First-principles data

| Formula | Symmetry | System | Functional | Remark | Result |
|---|---|---|---|---|---|
| triclinic ordered FeSbSe0.75S0.25 | P1, triclinic | at 20 GPa | DFT (PBEsol) | doubtful | directionally averaged hole effective mass (harmonic mean) 0.690 mₑ |
| cubic Ca2HgSn | Fm-3m, cubic | - | AM05 | doubtful: the gap is so narrow that the bands may be crossed or inverted | computed E_g 0.02 eV |
| tetragonal ordered Hg0.2Mg0.8S | I-4, tetragonal | +1.5% uniaxial strain along [110] | DFT (PBEsol) | - | directionally averaged hole effective mass (harmonic mean) 0.660 mₑ; energy relative to the unstrained structure 0.614 meV atom⁻¹; longitudinal stress in uniaxial tension (+) or compression (−) 0.594 GPa |
| rhombohedral Ta7Li6 | R-3m, rhombohedral | - | r2SCAN meta-GGA | - | DOS near E_F (about ±0.4 eV) 0.755 states/eV per atom |
| tetragonal RbLi2CrO4 | I-42m, tetragonal | spins alternating (110) planes | v2-sregTM | - | maximum local spin moment 0.887 μ_B |
| tetragonal Cu2GaAsSe4 | I-4, tetragonal | - | r2SCAN meta-GGA | - | heat of formation -0.27 eV atom⁻¹ |
| rhombohedral Co2Cu3 | R-3m, rhombohedral | - | DFT (PBEsol) | - | magnetic moment per atom 0.62 μB/atom |
| Ga2Al3P5 | Cm | +1.5% uniaxial strain along [100] | HSE06 hybrid DFT | - | threshold energy for strong absorption (10 per micrometer) 3.784 eV; optical reflectivity at a wavelength of 589 nm 25.09 %; index of refraction n for 589 nm light 3.007; optical extinction coefficient at a wavelength of 589 nm 0.000; index of refraction n for 193 nm light 2.227; optical extinction coefficient at a wavelength of 193 nm 3.101 |